Simulation summary

According to derived from HSE06, and from the study of a defect (r2SCAN+rVV10, against HSE06's band edges, with one trapped carrier's self-interaction removed), carbon replacing arsenic (CAs) in GaCa3As3 (space group Pnma) has a formation energy of ionized C at the VBM of 3.20 eV.